DFT results

According to PBE+D3(BJ), rhombohedral PbSiAs₂ [#160] has a near-Fermi-level density of states (DOS, window half-width ≈ 0.2 eV) of 0.182 states/eV per atom and an average band velocity magnitude at E_F of 4.078 10⁵ m/s.